Calculated properties

When monoclinic SrAgScS3 [P2_1/m, #11] is calculated with r2SCAN meta-GGA, the phonon free energy at 50 K is 32 meV atom⁻¹, the phonon free energy at 100 K is 28 meV atom⁻¹, the phonon free energy at 200 K is 9 meV atom⁻¹, the phonon free energy at 298 K is -21 meV atom⁻¹, the phonon free energy at 600 K is -155 meV atom⁻¹ and the phonon free energy at 1000 K is -392 meV atom⁻¹.
When monoclinic AgAsO3 [C2/m, #12] is calculated with r2SCAN + spin-orbit coupling (remark: The undoped crystal's own electrons and holes change the coefficient by 10 μV/K or more up to 10¹⁹ per cm³ at 900 K, and the second set's often at heavier doping and lower temperature too. Those values, of which some even have their sign reversed, hang on the gap, and on giving electrons and holes the same relaxation time. r2SCAN usually makes a gap too narrow. HSE06 gives these bands a gap of 1.97 eV), the Seebeck coefficient S of the undoped material at 600 K is -442 μV K⁻¹ and the Seebeck coefficient S of the undoped material at 900 K is -326 μV K⁻¹.
When AlB2-type MnB2 is calculated with r2SCAN meta-GGA, the highest phonon frequency ω_max is 904 cm⁻¹, the phonon band centre is 492 cm⁻¹, the Θ_D from the first moment of the phonon DOS is 945 K, the width of the widest forbidden frequency range between phonon bands is 115 cm⁻¹, the zero-point vibrational energy is 91.6 meV atom⁻¹ and the constant-volume specific heat capacity at 298 K is 0.623 J/(g K). Measurements on it find a Debye temperature of 630 K (calorimetric, low temperature, acoustic modes only convention, low-temperature heat capacity).
When zinc-blende BP [F-43m] is calculated with r2SCAN meta-GGA, the phonon free energy at 50 K is 102 meV atom⁻¹, the phonon free energy at 100 K is 102 meV atom⁻¹, the phonon free energy at 200 K is 99 meV atom⁻¹, the phonon free energy at 298 K is 92 meV atom⁻¹, the phonon free energy at 600 K is 41 meV atom⁻¹ and the phonon free energy at 1000 K is -77 meV atom⁻¹.
When orthorhombic Sr2GdO4 [Pbam, #55] is calculated with r2SCAN meta-GGA, the phonon band centre is 243 cm⁻¹, the Θ_D from the first moment of the phonon DOS is 466 K, the width of the widest forbidden frequency range between phonon bands is 18 cm⁻¹, the zero-point vibrational energy is 45.2 meV atom⁻¹ and the constant-volume specific heat capacity at 298 K is 0.386 J/(g K).
We ran r2SCAN meta-GGA on orthorhombic Hf2ZrN [Cmmm, #65] and found that its superconducting transition temperature for μ* = 0.10 is 0.00 K and its superconducting transition temperature for μ* = 0.16 is 0.00 K.
We ran r2SCAN meta-GGA on tetragonal ZnGaAlS4 [I-4, #82] (600 K) and found that its third- to second-order force ratio F_3/F_2 in percent at classical thermal displacements is 25, its 100 × τ_4ph⁻¹/τ_total⁻¹ for heat-carrying modes is 13 and its Wigner coherence term as a percentage of total κ_L is 2.
When electron transport in rhombohedral K4BeP2 [R-3m, #166] is calculated with r2SCAN + spin-orbit coupling, the (PF/τ)_max (300 K) is 2.4 ×10¹⁰ W/(m K² s), the (PF/τ)_max (600 K) is 6.5 ×10¹⁰ W/(m K² s) and the (PF/τ)_max (900 K) is 13 ×10¹⁰ W/(m K² s).
We ran r2SCAN+rVV10 on Cs2CaEuBi2 [P-4m2] and found that its square root of the c-axis mean-square displacement (MSD) of Bi at 298 K is 0.142 Å and its r.m.s. amplitude of thermal vibration of Bi transverse to the c-axis at T = 298 K is 0.135 Å.
We ran r2SCAN meta-GGA on KV5Se8 [Cm] and found that its average phonon frequency of the K atoms is 89 cm⁻¹, its average phonon frequency of the V atoms is 199 cm⁻¹ and its average phonon frequency of the Se atoms is 150 cm⁻¹.
When rhombohedral MgPtO3 [R3c, #161] (600 K) is calculated with r2SCAN meta-GGA, the phonon frequency at which cumulative κ_lat reaches 50% of the total is 81 cm⁻¹ and the phonon frequency at which cumulative κ_lat reaches 90% of the total is 169 cm⁻¹.
When monoclinic ZnSnSbAs [Cc, #9] (600 K) is calculated with r2SCAN+rVV10, the median mean free path of heat-carrying phonons is 110 nm, the median v_g of heat-carrying phonons is 2.1 km/s and the median lifetime of heat-carrying phonons is 45 ps.